Relaxed structures from a DFT study of SiH3SiH2 adsorbed on Si-terminated IrSi(011) (axes b < a < c) precovered with 2.5 CH2CHCH2 per nm²

They can include metastable forms and reference structures, such as a clean host or a free molecule. Learned potentials proposed many of the starting structures, and made any amorphous part.

A slab (C12H25Ir48Si50), relaxed in rev-vdW-DF2 with the first 48 atoms held:
135
Lattice="13.176 0 0 -5.5698 11.9409 0 0 0 25" pbc="T T F"
Si 6.923 2.416 6
Si -0.296 2.818 6
Si 2.237 5.401 6
Si 8.194 5.803 6
Si -2.449 8.386 6
Si 3.507 8.788 6
Si 6.04 11.371 6
Si -1.179 11.774 6
Ir 0.398 0.6 6.788
Ir 4.62 2.107 6.788
Ir 8.888 3.585 6.788
Ir -0.066 5.092 6.788
Ir 4.201 6.571 6.788
Ir 8.423 8.078 6.788
Ir -0.485 9.556 6.788
Ir 3.737 11.063 6.788
Ir 6.696 0.194 7.05
Ir 10.963 1.672 7.05
Ir 2.009 3.179 7.05
Ir 6.277 4.657 7.05
Ir -2.677 6.164 7.05
Ir 1.59 7.643 7.05
Ir 5.812 9.15 7.05
Ir -3.096 10.628 7.05
Si 2.703 0.961 7.837
Si 8.66 1.364 7.837
Si 11.193 3.947 7.837
Si 3.973 4.349 7.837
Si 6.506 6.932 7.837
Si -0.713 7.334 7.837
Si 1.82 9.917 7.837
Si 7.777 10.319 7.837
Si 12.434 0.724 8.916
Si 5.215 1.126 8.916
Si 7.747 3.709 8.916
Si 0.528 4.111 8.916
Si 3.061 6.694 8.916
Si 9.018 7.096 8.916
Si -1.625 9.68 8.916
Si 4.331 10.082 8.916
Ir 10.131 0.415 9.704
Ir 1.222 1.894 9.704
Ir 5.444 3.401 9.704
Ir 9.712 4.879 9.704
Ir 0.758 6.386 9.704
Ir 5.025 7.864 9.704
Ir -3.929 9.371 9.704
Ir 0.339 10.849 9.704
Ir 7.509 1.494 9.92
Ir -1.373 2.955 9.881
Ir 2.831 4.491 9.906
Ir 7.103 5.944 9.928
Ir -1.863 7.46 9.917
Ir 2.415 8.916 9.935
Ir 6.624 10.452 9.886
Ir -2.256 11.921 9.932
Si 3.47 2.291 10.697
Si 9.532 2.629 10.662
Si -1.183 5.246 10.697
Si 7.29 8.255 10.658
Si 0.134 8.611 10.66
Si 2.61 11.226 10.699
Si -4.543 11.59 10.697
Si 4.793 5.639 10.757
Si 0.103 2.017 11.896
Si 6.034 2.432 11.861
Si 8.586 4.99 11.866
Si 1.384 5.395 11.868
Si 3.883 7.96 11.876
Si -3.306 8.422 11.882
Si -0.776 10.986 11.882
Si 5.16 11.348 11.899
Ir 10.935 1.734 12.47
Ir -2.623 6.176 12.535
Ir 5.899 9.12 12.49
Ir 6.775 0.231 12.562
Ir 8.323 2.741 12.627
Ir 2.105 3.182 12.552
Ir 6.272 4.717 12.555
Ir 7.936 7.207 12.607
Ir -1.015 8.722 12.647
Ir -3.093 10.7 12.58
Ir 4.107 1.24 12.657
Ir -0.561 4.219 12.68
Ir 1.579 7.668 12.698
Ir 3.227 10.172 12.665
Ir 7.43 11.707 12.667
Ir 3.661 5.748 12.945
Si 9.078 0.523 13.534
Si 10.319 3.855 13.527
Si 8.092 9.489 13.531
Si 1.776 0.968 13.566
Si 4.356 3.466 13.608
Si -0.38 6.464 13.576
Si 5.71 6.95 13.605
Si 0.928 9.902 13.559
H 3.329 5.367 14.576
C 6.832 0.209 14.797
C 6.348 4.682 14.778
C -2.656 6.119 14.779
Si 2.39 6.863 14.751
C -3.199 10.701 14.824
H 7.348 4.282 14.982
H 9.698 6.8 15.035
H 6.143 1.02 15.055
H -2.205 10.332 15.107
C 10.219 4.681 15.228
C -1.294 6.641 15.242
C -4.303 9.722 15.242
C 0.728 10.785 15.229
C 2.147 0.212 15.275
C 8.268 0.519 15.255
C 5.264 3.703 15.267
C 6.223 6.137 15.263
H -1.334 7.715 15.502
H -0.348 10.842 15.461
H 5.717 2.768 15.628
H 1.45 6.028 15.585
H 7.202 6.539 15.575
H -3.885 8.774 15.617
H 3.069 0.663 15.681
H 8.346 1.512 15.727
H 9.222 4.588 15.685
H 10.962 4.29 15.942
H 4.513 9.084 15.883
H 3.103 11.706 15.949
H 1.344 0.315 16.023
H 8.19 10.126 16.005
H 4.633 4.106 16.076
H -0.881 6.086 16.099
H 5.528 6.244 16.109
H 1.246 10.354 16.097
Si 3.461 8.157 16.402
H 2.417 8.956 17.115
H 4.063 7.251 17.431

A slab (C12H25Ir48Si50), relaxed in rev-vdW-DF2 with the first 48 atoms held:
135
Lattice="13.176 0 0 -5.5698 11.9409 0 0 0 25" pbc="T T F"
Si 6.923 2.416 6
Si -0.296 2.818 6
Si 2.237 5.401 6
Si 8.194 5.803 6
Si -2.449 8.386 6
Si 3.507 8.788 6
Si 6.04 11.371 6
Si -1.179 11.774 6
Ir 0.398 0.6 6.788
Ir 4.62 2.107 6.788
Ir 8.888 3.585 6.788
Ir -0.066 5.092 6.788
Ir 4.201 6.571 6.788
Ir 8.423 8.078 6.788
Ir -0.485 9.556 6.788
Ir 3.737 11.063 6.788
Ir 6.696 0.194 7.05
Ir 10.963 1.672 7.05
Ir 2.009 3.179 7.05
Ir 6.277 4.657 7.05
Ir -2.677 6.164 7.05
Ir 1.59 7.643 7.05
Ir 5.812 9.15 7.05
Ir -3.096 10.628 7.05
Si 2.703 0.961 7.837
Si 8.66 1.364 7.837
Si 11.193 3.947 7.837
Si 3.973 4.349 7.837
Si 6.506 6.932 7.837
Si -0.713 7.334 7.837
Si 1.82 9.917 7.837
Si 7.777 10.319 7.837
Si 12.434 0.724 8.916
Si 5.215 1.126 8.916
Si 7.747 3.709 8.916
Si 0.528 4.111 8.916
Si 3.061 6.694 8.916
Si 9.018 7.096 8.916
Si -1.625 9.68 8.916
Si 4.331 10.082 8.916
Ir 10.131 0.415 9.704
Ir 1.222 1.894 9.704
Ir 5.444 3.401 9.704
Ir 9.712 4.879 9.704
Ir 0.758 6.386 9.704
Ir 5.025 7.864 9.704
Ir -3.929 9.371 9.704
Ir 0.339 10.849 9.704
Ir 7.509 1.494 9.92
Ir -1.373 2.956 9.881
Ir 2.831 4.491 9.906
Ir 7.103 5.944 9.928
Ir -1.863 7.46 9.917
Ir 2.415 8.916 9.935
Ir 6.624 10.452 9.886
Ir -2.256 11.921 9.932
Si 3.47 2.291 10.697
Si 9.531 2.63 10.662
Si -1.183 5.246 10.697
Si 7.29 8.256 10.658
Si 0.134 8.611 10.66
Si 2.61 11.226 10.699
Si -4.544 11.59 10.697
Si 4.793 5.639 10.756
Si 0.103 2.017 11.896
Si 6.034 2.432 11.862
Si 8.584 4.989 11.865
Si 1.384 5.393 11.867
Si 3.882 7.96 11.876
Si -3.307 8.422 11.882
Si -0.776 10.986 11.881
Si 5.16 11.348 11.899
Ir 10.935 1.734 12.47
Ir -2.625 6.176 12.533
Ir 5.898 9.121 12.49
Ir 6.774 0.23 12.563
Ir 8.323 2.741 12.627
Ir 2.105 3.181 12.551
Ir 6.271 4.718 12.556
Ir 7.935 7.207 12.607
Ir -1.016 8.723 12.647
Ir -3.092 10.701 12.579
Ir 4.107 1.24 12.657
Ir -0.562 4.22 12.681
Ir 1.577 7.665 12.696
Ir 3.227 10.172 12.665
Ir 7.429 11.707 12.667
Ir 3.661 5.747 12.943
Si 9.078 0.523 13.534
Si 10.318 3.855 13.528
Si 8.092 9.489 13.531
Si 1.776 0.968 13.566
Si 4.357 3.466 13.608
Si -0.384 6.464 13.577
Si 5.707 6.953 13.604
Si 0.929 9.901 13.559
H 3.347 5.368 14.577
Si 2.367 6.836 14.747
C 6.833 0.206 14.799
C 6.346 4.688 14.779
C -2.664 6.122 14.775
C -3.197 10.702 14.823
H 7.349 4.296 14.984
H 9.684 6.797 15.029
H 6.136 1.011 15.057
H -2.202 10.335 15.105
C 10.222 4.684 15.227
C -1.306 6.655 15.238
C -4.299 9.721 15.241
C 0.74 10.779 15.233
C 2.146 0.212 15.275
C 8.267 0.527 15.254
C 5.268 3.701 15.266
C 6.211 6.142 15.265
H -1.352 7.732 15.482
H -0.333 10.828 15.481
H 5.728 2.766 15.618
H 1.425 5.974 15.552
H 7.185 6.548 15.589
H -3.879 8.772 15.612
H 3.067 0.664 15.682
H 8.339 1.527 15.714
H 9.229 4.585 15.693
H 10.972 4.297 15.935
H 4.406 9.098 15.936
H 1.342 0.314 16.021
H 8.195 10.122 16.008
H 3.105 11.724 15.956
H 4.64 4.095 16.08
H -0.896 6.115 16.105
H 5.505 6.246 16.103
H 1.273 10.348 16.092
Si 3.392 8.12 16.433
H 2.316 8.86 17.162
H 4.029 7.215 17.442

A slab (C12H25Ir48Si50), relaxed in rev-vdW-DF2 with the first 48 atoms held:
135
Lattice="13.176 0 0 -5.5698 11.9409 0 0 0 25" pbc="T T F"
Si 6.923 2.416 6
Si -0.296 2.818 6
Si 2.237 5.401 6
Si 8.194 5.803 6
Si -2.449 8.386 6
Si 3.507 8.788 6
Si 6.04 11.371 6
Si -1.179 11.774 6
Ir 0.398 0.6 6.788
Ir 4.62 2.107 6.788
Ir 8.888 3.585 6.788
Ir -0.066 5.092 6.788
Ir 4.201 6.571 6.788
Ir 8.423 8.078 6.788
Ir -0.485 9.556 6.788
Ir 3.737 11.063 6.788
Ir 6.696 0.194 7.05
Ir 10.963 1.672 7.05
Ir 2.009 3.179 7.05
Ir 6.277 4.657 7.05
Ir -2.677 6.164 7.05
Ir 1.59 7.643 7.05
Ir 5.812 9.15 7.05
Ir -3.096 10.628 7.05
Si 2.703 0.961 7.837
Si 8.66 1.364 7.837
Si 11.193 3.947 7.837
Si 3.973 4.349 7.837
Si 6.506 6.932 7.837
Si -0.713 7.334 7.837
Si 1.82 9.917 7.837
Si 7.777 10.319 7.837
Si 12.434 0.724 8.916
Si 5.215 1.126 8.916
Si 7.747 3.709 8.916
Si 0.528 4.111 8.916
Si 3.061 6.694 8.916
Si 9.018 7.096 8.916
Si -1.625 9.68 8.916
Si 4.331 10.082 8.916
Ir 10.131 0.415 9.704
Ir 1.222 1.894 9.704
Ir 5.444 3.401 9.704
Ir 9.712 4.879 9.704
Ir 0.758 6.386 9.704
Ir 5.025 7.864 9.704
Ir -3.929 9.371 9.704
Ir 0.339 10.849 9.704
Ir 7.509 1.494 9.919
Ir -1.373 2.956 9.881
Ir 2.831 4.491 9.906
Ir 7.103 5.944 9.928
Ir -1.863 7.46 9.917
Ir 2.415 8.916 9.935
Ir 6.624 10.452 9.886
Ir -2.256 11.921 9.932
Si 3.47 2.291 10.696
Si 9.532 2.629 10.662
Si -1.183 5.246 10.697
Si 7.29 8.255 10.658
Si 0.134 8.611 10.66
Si 2.61 11.226 10.699
Si -4.544 11.59 10.697
Si 4.793 5.639 10.756
Si 0.103 2.017 11.896
Si 6.034 2.432 11.861
Si 8.585 4.99 11.866
Si 1.384 5.394 11.867
Si 3.883 7.96 11.876
Si -3.306 8.422 11.882
Si -0.777 10.986 11.881
Si 5.16 11.348 11.899
Ir 10.935 1.734 12.47
Ir -2.624 6.176 12.534
Ir 5.898 9.12 12.49
Ir 6.774 0.231 12.562
Ir 8.323 2.741 12.626
Ir 2.105 3.181 12.551
Ir 6.272 4.717 12.556
Ir 7.936 7.207 12.606
Ir -1.016 8.722 12.647
Ir -3.093 10.7 12.579
Ir 4.106 1.24 12.657
Ir -0.562 4.219 12.68
Ir 1.578 7.667 12.697
Ir 3.227 10.172 12.666
Ir 7.429 11.707 12.667
Ir 3.661 5.748 12.944
Si 9.078 0.523 13.535
Si 10.318 3.855 13.527
Si 8.092 9.489 13.531
Si 1.776 0.968 13.566
Si 4.356 3.466 13.608
Si -0.381 6.464 13.577
Si 5.709 6.951 13.605
Si 0.929 9.902 13.559
H 3.335 5.367 14.576
Si 2.381 6.853 14.749
C 6.83 0.209 14.797
C 6.348 4.683 14.778
C -2.659 6.12 14.777
C -3.198 10.701 14.823
H 7.348 4.285 14.983
H 9.692 6.797 15.033
H 6.136 1.016 15.054
H -2.204 10.333 15.105
C 10.222 4.681 15.227
C -1.298 6.647 15.24
C -4.301 9.721 15.241
C 0.732 10.783 15.23
C 2.146 0.212 15.275
C 8.264 0.526 15.254
C 5.264 3.703 15.267
C 6.221 6.138 15.264
H -1.342 7.722 15.493
H -0.343 10.836 15.469
H 5.719 2.767 15.626
H 1.44 6.008 15.573
H 7.199 6.541 15.578
H -3.882 8.773 15.614
H 3.068 0.662 15.681
H 8.338 1.524 15.717
H 9.227 4.585 15.69
H 10.969 4.292 15.938
H 4.48 9.085 15.9
H 1.343 0.314 16.022
H 8.193 10.123 16.006
H 3.1 11.721 15.955
H 4.635 4.104 16.076
H -0.887 6.099 16.102
H 5.523 6.244 16.108
H 1.257 10.354 16.095
Si 3.438 8.143 16.412
H 2.385 8.924 17.131
H 4.05 7.235 17.434

A slab (C12H25Ir48Si50), relaxed in rev-vdW-DF2 with the first 48 atoms held:
135
Lattice="13.176 0 0 -5.5698 11.9409 0 0 0 25" pbc="T T F"
Si 6.923 2.416 6
Si -0.296 2.818 6
Si 2.237 5.401 6
Si 8.194 5.803 6
Si -2.449 8.386 6
Si 3.507 8.788 6
Si 6.04 11.371 6
Si -1.179 11.774 6
Ir 0.398 0.6 6.788
Ir 4.62 2.107 6.788
Ir 8.888 3.585 6.788
Ir -0.066 5.092 6.788
Ir 4.201 6.571 6.788
Ir 8.423 8.078 6.788
Ir -0.485 9.556 6.788
Ir 3.737 11.063 6.788
Ir 6.696 0.194 7.05
Ir 10.963 1.672 7.05
Ir 2.009 3.179 7.05
Ir 6.277 4.657 7.05
Ir -2.677 6.164 7.05
Ir 1.59 7.643 7.05
Ir 5.812 9.15 7.05
Ir -3.096 10.628 7.05
Si 2.703 0.961 7.837
Si 8.66 1.364 7.837
Si 11.193 3.947 7.837
Si 3.973 4.349 7.837
Si 6.506 6.932 7.837
Si -0.713 7.334 7.837
Si 1.82 9.917 7.837
Si 7.777 10.319 7.837
Si 12.434 0.724 8.916
Si 5.215 1.126 8.916
Si 7.747 3.709 8.916
Si 0.528 4.111 8.916
Si 3.061 6.694 8.916
Si 9.018 7.096 8.916
Si -1.625 9.68 8.916
Si 4.331 10.082 8.916
Ir 10.131 0.415 9.704
Ir 1.222 1.894 9.704
Ir 5.444 3.401 9.704
Ir 9.712 4.879 9.704
Ir 0.758 6.386 9.704
Ir 5.025 7.864 9.704
Ir -3.929 9.371 9.704
Ir 0.339 10.849 9.704
Ir 7.512 1.494 9.912
Ir -1.375 2.951 9.886
Ir 2.833 4.495 9.898
Ir 7.092 5.934 9.889
Ir -1.86 7.459 9.912
Ir 6.628 10.445 9.909
Ir -2.257 11.912 9.919
Ir 2.44 8.95 10.025
Si 3.48 2.285 10.651
Si 9.531 2.635 10.66
Si -1.182 5.246 10.687
Si 7.302 8.231 10.664
Si 0.147 8.594 10.673
Si 2.626 11.256 10.707
Si -4.538 11.589 10.672
Si 4.766 5.626 10.803
Si 6.064 2.405 11.834
Si 0.065 2.004 11.889
Si 8.541 4.987 11.864
Si 1.383 5.39 11.87
Si 3.88 7.891 11.915
Si -3.315 8.396 11.865
Si -0.772 10.94 11.871
Si 5.131 11.338 11.87
Ir 6.766 0.197 12.534
Ir 10.904 1.711 12.479
Ir 2.093 3.179 12.473
Ir 6.207 4.744 12.501
Ir -2.651 6.161 12.495
Ir 5.868 9.145 12.529
Ir -3.087 10.691 12.547
Ir 4.103 1.201 12.607
Ir 8.297 2.752 12.609
Ir 7.907 7.193 12.636
Ir 7.425 11.697 12.629
Ir -0.594 4.194 12.667
Ir -1.018 8.695 12.651
Ir 3.223 10.079 12.737
Ir 1.566 7.609 12.764
Ir 3.675 5.752 13.234
Si 4.359 3.424 13.376
Si 9.022 0.565 13.528
Si 1.775 0.959 13.528
Si 10.299 3.849 13.518
Si 8.157 9.483 13.471
Si -0.439 6.423 13.585
Si 0.916 9.87 13.588
Si 5.735 6.93 13.671
C -2.758 6.126 14.738
C 5.463 9.292 14.692
C 6.735 0.235 14.764
Si 2.116 6.665 14.821
C 4.059 9.797 14.755
C -3.18 10.718 14.792
H 5.943 0.963 14.988
H 9.602 6.824 14.965
H 4.567 3.274 15.073
H 6.152 10.058 15.071
H -2.182 10.366 15.08
C 2.139 0.226 15.245
C 8.113 0.747 15.204
C 10.074 4.702 15.191
C -1.398 6.628 15.225
H 3.363 9.069 15.183
C -4.277 9.728 15.202
C 5.733 7.909 15.309
H 4.008 10.721 15.338
C 0.787 10.768 15.255
H 8.076 1.832 15.411
Si 4.008 4.775 15.421
H 1.177 5.673 15.44
H 9.023 4.618 15.512
H -1.431 7.704 15.477
H -3.848 8.78 15.567
H 3.048 0.688 15.663
H -0.236 10.747 15.663
H 6.74 7.869 15.758
H 1.325 0.314 15.982
H 10.725 4.329 15.996
H 2.563 7.498 15.994
H 8.223 10.12 15.979
H 1.469 10.375 16.027
H 8.506 0.247 16.104
H -1.014 6.075 16.098
H 4.999 7.629 16.08
H 5.221 5.212 16.179
H 2.979 4.287 16.397

A slab (C12H25Ir48Si50), relaxed in rev-vdW-DF2 with the first 48 atoms held:
135
Lattice="13.176 0 0 -5.5698 11.9409 0 0 0 25" pbc="T T F"
Si 6.923 2.416 6
Si -0.296 2.818 6
Si 2.237 5.401 6
Si 8.194 5.803 6
Si -2.449 8.386 6
Si 3.507 8.788 6
Si 6.04 11.371 6
Si -1.179 11.774 6
Ir 0.398 0.6 6.788
Ir 4.62 2.107 6.788
Ir 8.888 3.585 6.788
Ir -0.066 5.092 6.788
Ir 4.201 6.571 6.788
Ir 8.423 8.078 6.788
Ir -0.485 9.556 6.788
Ir 3.737 11.063 6.788
Ir 6.696 0.194 7.05
Ir 10.963 1.672 7.05
Ir 2.009 3.179 7.05
Ir 6.277 4.657 7.05
Ir -2.677 6.164 7.05
Ir 1.59 7.643 7.05
Ir 5.812 9.15 7.05
Ir -3.096 10.628 7.05
Si 2.703 0.961 7.837
Si 8.66 1.364 7.837
Si 11.193 3.947 7.837
Si 3.973 4.349 7.837
Si 6.506 6.932 7.837
Si -0.713 7.334 7.837
Si 1.82 9.917 7.837
Si 7.777 10.319 7.837
Si 12.434 0.724 8.916
Si 5.215 1.126 8.916
Si 7.747 3.709 8.916
Si 0.528 4.111 8.916
Si 3.061 6.694 8.916
Si 9.018 7.096 8.916
Si -1.625 9.68 8.916
Si 4.331 10.082 8.916
Ir 10.131 0.415 9.704
Ir 1.222 1.894 9.704
Ir 5.444 3.401 9.704
Ir 9.712 4.879 9.704
Ir 0.758 6.386 9.704
Ir 5.025 7.864 9.704
Ir -3.929 9.371 9.704
Ir 0.339 10.849 9.704
Ir -1.378 2.954 9.891
Ir 2.823 4.464 9.909
Ir 7.106 5.932 9.933
Ir -1.865 7.462 9.921
Ir 2.434 8.929 9.876
Ir 6.627 10.446 9.915
Ir -2.252 11.908 9.881
Ir 7.533 1.522 9.988
Si 3.505 2.25 10.697
Si 9.529 2.647 10.735
Si -1.197 5.256 10.682
Si 4.822 5.622 10.652
Si 7.301 8.235 10.696
Si 0.16 8.607 10.652
Si 2.59 11.231 10.712
Si -4.523 11.582 10.668
Si 0.071 1.982 11.879
Si 6.053 2.38 11.866
Si 8.597 4.982 11.889
Si 1.387 5.391 11.864
Si 3.91 7.968 11.884
Si -3.336 8.364 11.888
Si -0.756 10.967 11.916
Si 5.142 11.358 11.868
Ir 1.567 7.695 12.45
Ir 10.923 1.729 12.509
Ir 2.05 3.165 12.511
Ir 5.889 9.164 12.547
Ir -3.12 10.686 12.479
Ir -0.545 4.213 12.629
Ir 3.659 5.717 12.636
Ir -2.591 6.157 12.585
Ir -1.059 8.698 12.607
Ir 3.225 10.148 12.642
Ir 7.421 11.681 12.624
Ir 6.782 0.183 12.665
Ir 4.109 1.222 12.692
Ir 6.256 4.677 12.653
Ir 7.912 7.183 12.668
Ir 8.33 2.741 12.88
Si 1.807 0.862 13.534
Si -0.276 6.504 13.523
Si 8.186 9.479 13.538
Si 0.938 9.787 13.54
Si 9.097 0.465 13.595
Si 4.27 3.469 13.579
Si 10.42 3.878 13.557
Si 5.609 6.904 13.554
H 8.226 2.66 14.597
Si 6.882 3.716 14.69
C 1.974 3.159 14.752
C -2.466 6.087 14.844
C 5.925 9.174 14.782
C 1.346 11.909 14.909
H 1.182 3.886 14.979
H 5.256 10.008 15.029
H 9.88 6.74 15.144
H 6.288 0.806 15.232
C 1.591 1.742 15.201
H 5.951 2.663 15.238
C 3.347 3.637 15.24
C -1.094 6.639 15.239
C 5.359 7.819 15.209
C 8.386 0.155 15.336
C 10.494 4.633 15.281
C 7.363 9.462 15.253
C 0.752 10.55 15.265
H 4.268 7.877 15.365
H 0.532 1.684 15.499
H 3.318 4.698 15.543
H -1.14 7.709 15.505
H -0.326 10.623 15.484
H 7.443 10.445 15.745
H 3.223 11.189 15.81
H -1.839 4.235 15.868
H 9.583 4.498 15.879
H 7.753 8.69 15.936
H 8.514 1.001 16.031
H 2.214 1.357 16.024
H 3.742 3.041 16.078
H -0.624 6.086 16.069
H 5.824 7.407 16.116
H 1.26 10.036 16.096
H 8.003 6.186 16.563
Si 7.253 4.9 16.687
H 5.884 5.199 17.217
H 7.947 4.027 17.686

A slab (C12H20Ir48Si48), relaxed in rev-vdW-DF2 with the first 48 atoms held:
128
Lattice="13.176 0 0 -5.5698 11.9409 0 0 0 25" pbc="T T F"
Si 6.923 2.416 6
Si -0.296 2.818 6
Si 2.237 5.401 6
Si 8.194 5.803 6
Si -2.449 8.386 6
Si 3.507 8.788 6
Si 6.04 11.371 6
Si -1.179 11.774 6
Ir 0.398 0.6 6.788
Ir 4.62 2.107 6.788
Ir 8.888 3.585 6.788
Ir -0.066 5.092 6.788
Ir 4.201 6.571 6.788
Ir 8.423 8.078 6.788
Ir -0.485 9.556 6.788
Ir 3.737 11.063 6.788
Ir 6.696 0.194 7.05
Ir 10.963 1.672 7.05
Ir 2.009 3.179 7.05
Ir 6.277 4.657 7.05
Ir -2.677 6.164 7.05
Ir 1.59 7.643 7.05
Ir 5.812 9.15 7.05
Ir -3.096 10.628 7.05
Si 2.703 0.961 7.837
Si 8.66 1.364 7.837
Si 11.193 3.947 7.837
Si 3.973 4.349 7.837
Si 6.506 6.932 7.837
Si -0.713 7.334 7.837
Si 1.82 9.917 7.837
Si 7.777 10.319 7.837
Si 12.434 0.724 8.916
Si 5.215 1.126 8.916
Si 7.747 3.709 8.916
Si 0.528 4.111 8.916
Si 3.061 6.694 8.916
Si 9.018 7.096 8.916
Si -1.625 9.68 8.916
Si 4.331 10.082 8.916
Ir 10.131 0.415 9.704
Ir 1.222 1.894 9.704
Ir 5.444 3.401 9.704
Ir 9.712 4.879 9.704
Ir 0.758 6.386 9.704
Ir 5.025 7.864 9.704
Ir -3.929 9.371 9.704
Ir 0.339 10.849 9.704
Ir 7.509 1.497 9.925
Ir -1.376 2.956 9.884
Ir 2.819 4.48 9.884
Ir 7.113 5.945 9.925
Ir -1.864 7.467 9.925
Ir 2.427 8.926 9.884
Ir 6.622 10.45 9.884
Ir -2.26 11.916 9.925
Si 3.488 2.282 10.673
Si 9.525 2.633 10.673
Si -1.196 5.254 10.701
Si 4.825 5.615 10.701
Si 7.291 8.253 10.673
Si 0.152 8.604 10.672
Si 2.607 11.225 10.701
Si -4.548 11.585 10.701
Si 0.068 2.008 11.897
Si 6.035 2.444 11.889
Si 8.595 5.009 11.889
Si 1.349 5.388 11.897
Si 3.871 7.978 11.897
Si -3.339 8.414 11.889
Si -0.778 10.98 11.889
Si 5.152 11.358 11.897
Ir 10.916 1.738 12.488
Ir 2.089 3.164 12.488
Ir 1.543 7.708 12.487
Ir 5.892 9.135 12.488
Ir 6.765 0.22 12.577
Ir 4.106 1.242 12.643
Ir 8.321 2.753 12.643
Ir 6.271 4.732 12.577
Ir -2.608 6.191 12.577
Ir 7.909 7.212 12.643
Ir -1.052 8.724 12.643
Ir -3.102 10.702 12.577
Ir -0.579 4.21 12.671
Ir 3.618 5.733 12.671
Ir 3.225 10.181 12.671
Ir 7.422 11.704 12.671
Si -0.309 6.495 13.549
Si 5.575 6.943 13.55
Si 9.064 0.524 13.55
Si 1.772 0.973 13.55
Si 4.281 3.518 13.551
Si 10.31 3.874 13.551
Si 8.084 9.488 13.551
Si 0.937 9.844 13.55
C 6.818 0.151 14.819
C 6.187 4.751 14.819
C -2.554 6.122 14.819
C -3.185 10.721 14.819
H 6.068 0.903 15.095
H 7.187 4.393 15.095
H 9.874 6.876 15.095
H -2.186 10.362 15.094
C 5.091 3.769 15.249
C 10.196 4.714 15.249
C -4.282 9.739 15.249
C 0.826 10.682 15.249
C 2.156 0.234 15.263
C 8.231 0.562 15.263
C 5.958 6.205 15.263
C -1.14 6.53 15.263
H 5.518 2.821 15.615
H 9.157 4.698 15.617
H -3.856 8.791 15.616
H -0.211 10.665 15.622
H 3.077 0.69 15.663
H 8.253 1.591 15.66
H 6.879 6.661 15.664
H -1.116 7.557 15.664
H 1.355 0.338 16.012
H 4.419 4.168 16.025
H 10.844 4.274 16.023
H -0.707 5.847 16.012
H 5.157 6.309 16.012
H 8.222 10.14 16.024
H 1.478 10.243 16.021
H 3.095 11.825 16.015
